When the reaction SiCl2I2* → SiCl2I* + I* on Si-terminated NiSi2(111) is calculated with RPBE//rev-vdW-DF2, the E$_{TS}$ − E(gas-phase reactant) is 0.90 eV. When the reaction SiHCl(g) + H* → SiH2Cl* (insertion in a surface bond) at a surface Ge atom next to Si on Si(001)-(2×1):H (2.36 nm² cell) is calculated with transition-state theory on ωB97M-V//r²SCAN+rVV10 with a CCSD(T) cluster correction (remark: not checked against measurements; a lower path may exist), the log10 of the number of barrier crossings per second per free site from the gas at 1 Torr, 400 °C is 3.7, the log10 of the number of barrier crossings per second per free site from the gas at 1 Torr, 600 °C is 3.3, the log10 of the number of barrier crossings per second per free site from the gas at 1 Torr, 800 °C is 3.1, the log10 of the number of barrier crossings per second per free site from the gas at 1 Torr, 1000 °C is 3.0, the log10 of the rate constant in s⁻¹ from the adsorbed state at 400 °C is 9.9 and the log10 of the rate constant in s⁻¹ from the adsorbed state at 600 °C is 10.6.